Computed values

We ran r2SCAN meta-GGA on Cu→Rh substitution (Cu in place of Rh) at the Σ3 (112)[1-10] symmetric tilt GB in CsCl-structure RhAl (one solute atom per 0.87 nm²) (remark: not checked against measurements) and found that its energy change on moving the solute from a substitutional site in bulk RhAl to the most stable segregation site is -0.75 eV.